Crystal; Space group; Case; Theory; Remark; Result
TaN (tantalum nitride); P-62m; zinc atom occupying a tantalum lattice site, energetically preferred site among the inequivalent ones; optB86b-vdW on r²SCAN geometries; "not checked against measurements; may not be converged with the cell's size"; solution energy (against bulk Zn and bulk Ta) 3.03 eV
amorphous Al2O3 capped with amorphous ZrO2; -; "O atom (bonded to 1 Al at 1.82 Å and 2 Zr at 2.09 to 2.11 Å; 0.2 Å from the defect's centre; at the interface) at an O vacancy (charge +1; spin moment 1 μB; 0.1 Å into the amorphous Al2O3 from the interface) in a stack"; PBEsol ΔSCF on HSE06 geometries; "atoms' shifts narrowly missed their lab check; one small model of the interface; atoms move off their sites; the defect has rebonded away from its first site"; "initial-state part of the O 1s shift (relative to the same atom without the defect) 0.88 eV; final-state (screening) part of the O 1s shift (relative to the same atom without the defect) 0.35 eV"
InAl3P4; P-43m; Ir on Al's site, an ordered alloy; r²SCAN with HSE06 band edges; a charge may not be stable; lowest stable charge -2 e
β-Si3N4; P63/m; vanadium (V, which isn't a vacancy) on Si's site, charge 0, spin 1/2, about Cs symmetry, nucleus: Si with 4 N at 1.72 to 1.74 Å, 3.05 Å from the atom with the most spin, mean of 2 alike; r²SCAN on HSE06 geometries; -; net spin on the atom (in its Voronoi cell) 0.006 electrons
zincblende GaSb; -; gallium vacancy defect, spin magnetic moments of 1 and 0 μB in charge states -2 and -3, respectively; HISS; -; "mass-weighted displacement ΔQ between the charge states (-2/-3) 3.41 amu^½ Å; largest displacement of an atom between the charge states (-2/-3) 0.19 Å"
amorphous multicomponent oxide with In, Ga and Zn cations in a mole ratio of 1:1:2; -; "O atom (neighbours Zn at 1.86 Å (which has 3 O), Ga at 1.87 Å (4 O), Ga at 1.89 Å (4 O); 3.33 Å from the defect) at an O vacancy (charge +2; the missing O was bonded to 2 In and 1 Ga; nearest metals In at 2.3 Å, In at 2.3 Å, Ga at 3.2 Å, Ga at 3.3 Å and Ga at 3.3 Å), 1 eV broadening, energies calibrated against the measured ZnO peak"; r²SCAN with half a core hole; "such values missed their lab check; a learned potential made the glass; includes a lasting rearrangement of the glass"; "onset of the O K-edge absorption (where the cross-section reaches 0.25 Mb) 532.31 eV; centroid of the O K-edge absorption (over 528 to 548 eV) 539.20 eV; peak energy of the O K-edge absorption (1st of 3 peaks) 535.9 eV; peak energy of the O K-edge absorption (2nd of 3 peaks) 537.6 eV; peak energy of the O K-edge absorption (3rd of 3 peaks) 542.4 eV"
a-In-Zn-O (cation ratio In:Zn = 1:5); -; "Zn atom (bonded to 4 O; 3.64 Å from the defect) at interstitial H (charge -1; as a hydroxyl; nearest metals Zn at 2.4 Å, Zn at 2.4 Å, Zn at 2.6 Å, Zn at 2.8 Å and In at 2.9 Å)"; r2SCAN; "such values missed their lab check; a learned potential made the glass; it may ionize in a larger cell; metals trap two of the electrons, and in HSE06 such forms are almost never as stable as charge +1"; "quadrupole coupling C_Q of ⁶⁷Zn -15.4 MHz; field-gradient asymmetry η 0.78"
diamond cubic Si; Fd-3m; complex of substitutional germanium and substitutional platinum, spin magnetic moments of 1 and 0 μB in charge states +1 and 0, respectively; HSE06; "the spin is unsure; the pair isn't bound at some charges; other motions may carry the capture; the carrier changes its orbital on the way; such barriers missed their lab check, and real ones can be far lower"; Marcus capture barrier (electron capture at charge +1) 0.54 eV
(11-20) face of 4H-SiC, initially bare, after uptake of 1.9 I per square nanometre; -; surface unit cell of 1.07 nm²; r²SCAN+rVV10; from a provisional projection; "mean I-Si ICOHP (added I bonded to 1 Si) -5.51 eV; mean I-Si bond order ICOBI (added I bonded to 1 Si) 0.91"
interstitial H in a non-crystalline In-Si-Zn mixed oxide (In:Si:Zn = 3:1:2 by moles of metal); -; 145-atom supercell, sample 2; DD-PBE0 + transition-state theory with r²SCAN prefactors; "a learned potential made the glass; the activation energy is too high, to judge by measurements on In-Ga-Zn oxides"; "log10 of the defect's diffusivity in cm²/s (charge +1, at 100 °C) -19.4; log10 of the defect's diffusivity in cm²/s (charge +1, at 200 °C) -15.6; log10 of the defect's diffusivity in cm²/s (charge +1, at 300 °C) -13.2; log10 of the defect's diffusivity in cm²/s (charge +1, at 400 °C) -11.5"
hydroxylated (-111) surface of monoclinic HfO2, bearing 2.3 terminal and 2.3 bridging OH groups per square nanometre; -; reaction W(CO)6 → W(CO)5* + CO (neutral ligand's displacement), surface cell area 1.31 nm²; ωB97M-V//r²SCAN+rVV10; not checked against measurements; "reaction energy (from the separated reactants to the separated products) -0.17 eV; reaction energy (from the separated reactants to the adsorbed products, before desorption) -0.50 eV; desorption energy of the gaseous product 0.33 eV"
Ga2O3 in the amorphous state; -; "O atom (of a hydroxyl; neighbours Ga at 1.91 Å (which has 3 O), Ga at 2.00 Å (5 O); H at 0.963 Å; 0.96 Å from the defect) at interstitial H (charge -1; as a hydroxyl; nearest metals Ga at 2.5 Å, Ga at 2.6 Å, Ga at 3.1 Å, Ga at 3.1 Å and Ga at 3.2 Å)"; HSE06 on r²SCAN geometries; "such values missed their lab check; a learned potential made the glass; metals trap two of the electrons; includes a lasting rearrangement of the glass"; "quadrupole coupling C_Q of ¹⁷O -7.07 MHz; field-gradient asymmetry η 0.46"
a-In-Ga-O (cation ratio In:Ga = 1:5); -; "Ga atom (bonded to 4 O; to 5 O without the defect; 2.13 Å from the defect) at an O vacancy (charge +2; the missing O was bonded to 3 Ga; nearest metals Ga at 2.1 Å, Ga at 2.3 Å, Ga at 2.7 Å, Ga at 2.7 Å and Ga at 3.8 Å)"; HSE06 on r²SCAN geometries; "such values missed their lab check; a learned potential made the glass"; quadrupole coupling C_Q of ⁷¹Ga -19.9 MHz
B on Si's site with added H near the interface of pseudomorphic Si0.75Ge0.25 on Si(001); -; 3.4 Å from interface 1 on the Si0.75Ge0.25 side; r2SCAN; "one site in one model; not checked against measurements"; "binding energy (positive if bound) relative to a free H atom (Fermi level at the VBM of Si0.75Ge0.25) 1.88 eV; binding energy (positive if bound) relative to a free H atom (Fermi level at mid-gap of Si0.75Ge0.25) 1.60 eV; binding energy (positive if bound) relative to a free H atom (Fermi level at the CBM of Si0.75Ge0.25) 1.31 eV"
(10-10) surface of ruthenium carrying 1.1 Cl per nm² on the terrace; -; etch step *RuO2Cl + *Cl → RuO2Cl2(g) (the Ru is an adatom, and takes Cl from the terrace), surface unit cell of 0.92 nm²; rev-vdW-DF2//r²SCAN+rVV10; "not checked against measurements; its electronic state is in doubt; r2SCAN+rVV10's magnetism here may be an artefact"; "activation barrier 0.56 eV; reverse barrier (from the adsorbed products) 0.17 eV; overall barrier (largest rise from any state to a later one, desorption included) 7.67 eV"
bare CoSi2(111), ending in a Si-Co-Si trilayer; -; ordered monolayer of the phosphonic acid C12H27O3P (R-PO(OH)2 → RPO3H* + ½ H2, R = dodecyl); BEEF-vdW on rev-vdW-DF2 geometries; "not checked against measurements; a small difference, which magnifies errors; at one density or more, a proton has passed between the heads, so the equation gives their average form; at one density or more, includes a rearrangement of the surface"; reaction energy per added molecule (on going from 3.28 to 4.10 per nm², negative if favourable) -2.5 eV
hydroxylated (101) surface of α-cristobalite SiO2 with 4.9 single silanol groups nm⁻²; -; "etch step (*NH)3SiF + HF(g) + HF(g) → (*NH)2SiF2 + *NH2 + HF(g) (HF breaking the Si-N back bond, with a second HF as the proton's relay; NH in place of three of the site's O neighbours), surface unit cell of 1.63 nm²"; HSE06-D3(BJ)//r²SCAN+rVV10; "r2SCAN+rVV10 missed its lab check on barriers; a higher saddle may lie on the way; the saddle covers only a later part of the step; the saddle covers only part of the step"; reverse barrier (from the adsorbed products) 0.32 eV
InP (indium phosphide); F-43m; substitutional Sb on the P site at the P-core 30° Shockley partial, Burgers vector 1/6⟨112⟩, line along ⟨110⟩, glide plane (111), core structure: glide set, with its core atoms paired along the line, one defect per 16.7 Å of line; r2SCAN; -; "distance from Sb to its nearest atom (in the bulk, charge 0) 2.75 Å; Löwdin charge of Sb (in the bulk, charge 0) -0.02 e; relaxation volume (in the bulk, charge 0) 16.2 Å³"
intermediate local minimum on the PES of the gas-phase insertion RuCl2(CO)3 + SiCl2 → Ru(SiCl3)Cl(CO)3; -; spin multiplicity 1, containing both the breaking and the forming bonds; ωB97X-D3(BJ); -; "Ru-Cl distance (bond that the reaction breaks) 2.56 Å; Ru-Cl Mayer bond order (bond that the reaction breaks) 0.40; Ru-Si distance (bond that the reaction forms) 2.29 Å; Ru-Si Mayer bond order (bond that the reaction forms) 0.90; Si-Cl distance (bond that the reaction forms) 2.15 Å; Si-Cl Mayer bond order (bond that the reaction forms) 0.88"
wurtzite AlN; -; complex of a hafnium atom occupying an aluminum lattice site and a magnesium atom occupying an aluminum lattice site, charge +1, spin 1/2, about Cs symmetry, nucleus: N with 3 Al at 1.91 Å and 1 Mg at 2.18 Å, with the most spin; HSE06; -; net p spin on the atom (in its PAW sphere) 0.431 electrons
amorphous multicomponent oxide with In, Ga and Zn cations in a mole ratio of 1:4:1; -; "O atom (bonded to 2 Ga and 1 Zn; 3.29 Å from the defect) at interstitial H (charge -1; as a hydroxyl; nearest metals Ga at 2.4 Å, Ga at 2.5 Å, Ga at 2.6 Å, Ga at 3.0 Å and In at 3.1 Å)"; HSE06 on r²SCAN geometries; "such values missed their lab check; a learned potential made the glass; metals trap two of the electrons, and in HSE06 such forms are almost never as stable as charge +1"; quadrupole coupling C_Q of ¹⁷O -3.74 MHz
reaction (EtCp)* → cyclo[C(CH2CH2)CHCHCHCH]* + H* on Al/Ru-terminated RuAl(110); -; -; optB88-vdW//rev-vdW-DF2; not checked against measurements; reaction energy (each species adsorbed separately) -0.11 eV
H/Ge(100)-(2×1) with H-Ge-Ge-H dimers; -; etch step (*Ge)2(*GeH)Ge• + CCl4(g) → (*Ge)2(*GeH)GeCl + CCl3(g) (the dangling bond taking Cl from CCl4), 1.28 nm² supercell; RPBE//r²SCAN+rVV10; "r2SCAN+rVV10 missed its lab check on barriers; semilocal DFT tends to lower or remove radicals' barriers"; "activation barrier (from the adsorbed state) 0.06 eV; transition-state energy (relative to the separated reactants) 0.19 eV; reverse barrier (from the adsorbed products) 0.82 eV; overall barrier (largest rise from any state to a later one, desorption included) 0.19 eV"
bare Ta(110) slab; -; "C atom (in C2H5Zn; bonded to 3 H and C) of reacted ZnEt2 (split into C2H5Zn (on Ta) and C2H5 (on Ta)), at a coverage of 0.81/nm²"; r²SCAN on r²SCAN+rVV10 geometries; "other products may be lower; a charge-transfer final state, so the main line may lie higher"; "Bader charge of C (with the core hole, counting its charge) -1.09 e; adsorbate's gain of Bader electrons with the core hole (which overstates the charge transfer) 0.56"